With r²SCAN+rVV10, we obtain for an antipolar o-Hf0.5Zr0.5O2 (211) film (Pbca, freestanding, 5 cation layers thick) (Miller indices referred to a 10.0 × 5.2 × 5.1 Å cell, alternating Hf and Zr planes, under +3% biaxial strain, clean surfaces) (remark: not checked against measurements; it may have no barrier to the lower form; only metastable) a surface energy γ (mean of both faces, relative to the equally strained crystal) of 1.6 J m-2, an energy relative to the unstrained bulk monoclinic (P21/c) phase of 577.4 meV per cation, an E_rel with respect to the lowest minimum located for this film of 34 meV per cation and a magnitude of the vacuum potential step across the slab of 0.08 eV. Calculations on an antipolar o-ZrO2 (010) film (Pbca, freestanding, 6 cation layers thick) (indexed with a = 10.1 Å, b = 5.3 Å, c = 5.1 Å, no adsorbates) with r²SCAN+rVV10 (remark: not checked against measurements; it may have no barrier to the lower form; only metastable) yield a surface energy γ (mean of both faces) of 2.0 J m-2, a relative energy with the bulk monoclinic (P21/c) phase set to zero of 547.0 meV per cation, an E_rel with respect to the lowest minimum located for this film of 13 meV per cation and a magnitude of the vacuum potential step across the slab of 0.00 eV.